First-principles data

CH3N(C)CH2* + O* → CH3N(C)CH* + OH* on Ru(0001) / optB88-vdW//rev-vdW-DF2 (remark: the same calculation in rev-vdW-DF2 missed its lab check) / activation energy relative to the separately adsorbed reactants 1.65 eV
reaction Mo(PhEt)* + O* → Mo(cyclo[C(CHCH3)CHCHCHCHCH])* + OH* on Mo(111), PhEt: ethylbenzene / optB88-vdW//rev-vdW-DF2 (remark: the same calculation in rev-vdW-DF2 missed its lab check) / activation energy relative to the separately adsorbed reactants 1.02 eV